Simulation summary

HSE06 hybrid DFT predicts that an O_i^{×} center in Al2 In1 N4 Y1 (#82) (vs. pure elements, 40 atoms/cell) has a formation energy E_f of -0.14 eV.
MACE-MPA-0 (machine-learned potential) gives a neutral Au-on-Te antisite in LiLa2AuO2Te2 (P-4m2) (32-atom cell, from the pure elements) a formation energy E_f of 1.34 eV.
DFT (PBEsol) predicts that a Li_P^{×} center in Co1 Li1 O4 P1 (#15) (vs. pure elements, 42 atoms/cell) has a formation energy E_f of 4.32 eV.
HSE06 hybrid DFT predicts that a neutral Se vacancy (5-fold site) in La3Y3ScSe8 (R-3m) (30-atom cell, from the pure elements) (remark: doubtful: it includes the strain energy of another functional's geometry) has a formation energy E_f of 4.58 eV.
SevenNet-0 (machine-learned potential) predicts that a Zr_As^{×} center in As1 C2 Sb1 Zr4 (#187) (vs. pure elements, 32 atoms/cell) has a formation energy E_f of 3.63 eV.
DFT (PBEsol) predicts that a V_Pt^{×} center (site 4 of 5) in Mn1 Pd1 Pt14 (#123) (vs. pure elements, 32 atoms/cell) has a formation energy E_f of 1.33 eV.
r2SCAN meta-GGA gives a H_i^{×} center in Al1 Fe3 (#225) (supercell of 32 atoms, under aluminum-rich conditions) a formation energy E_f of 0.44 eV.
DFT-LDA predicts that a neutral Ge-on-Pb antisite in Li2PbGeS3Se (Cm) (32-atom cell, from the pure elements) (remark: doubtful: it includes the strain energy of another functional's geometry) has a formation energy E_f of 1.12 eV.